Compound	Symmetry	Method	Result	expt.
3C-silicon carbide	-	B3LYP	calculated energy band gap 2.99 eV	band gap = 2.36 eV (3C, 300 K)
trigonal Bi4GeTe7	P-3m1	AM05	a 4.347 Å; unit-cell edge length c 24.110 Å	a = 4.348 Å (trigonal)